Calculated properties

Task: estimate the r2SCAN+rVV10 result for a (3 3 1)-oriented surface of copper (Cu).
Answer: work function 4.5 eV
When Cu (Fm-3m) is measured, the work function is 4.7 eV (photoelectric).

Task: estimate the r2SCAN meta-GGA result for a (01-12)-oriented surface of VCrGeC (P-3m1) (ISPIN = 1).
Answer: work function 4.0 eV

Q: What does r2SCAN+rVV10 give for the (105) surface of BaGaBi2 (I4/mmm)?
A: The work function is 3.6 eV.

Q: What does r2SCAN meta-GGA give for a (1 0 0)-oriented surface of Hf3Ru4In (Im-3m)?
A: The work function is 3.8 eV.